BaSrTl2I6 in R3 by DFT (PBEsol) → elastic stiffness constant C13 13.15 GPa, elastic stiffness constant C33 14.82 GPa, elastic stiffness constant C44 4.06 GPa, median of the optical transition energies 5.528 eV, ν_VRH 0.411, polycrystalline longitudinal sound velocity 1.966 km s⁻¹
CdGaPSe in R3m by r2SCAN meta-GGA → elastic stiffness constant C13 40.06 GPa, elastic stiffness constant C33 145.0 GPa, elastic stiffness constant C44 26.73 GPa, ν_VRH 0.293, polycrystalline longitudinal sound velocity 4.637 km s⁻¹, S-wave velocity of the polycrystalline material 2.508 km s⁻¹
CoCuAl in P3m1 by DFT (PBEsol) → elastic stiffness constant C13 86.46 GPa, elastic stiffness constant C33 265.8 GPa, elastic stiffness constant C44 68.44 GPa, maximum site-projected spin moment 1.745 Bohr magnetons, ν_VRH 0.308, polycrystalline longitudinal sound velocity 5.829 km s⁻¹
Na₂MgTiS₄ in I4̄2m by r2SCAN meta-GGA → elastic stiffness constant C13 13.63 GPa, elastic stiffness constant C33 121.1 GPa, elastic stiffness constant C44 4.37 GPa, ν_VRH 0.362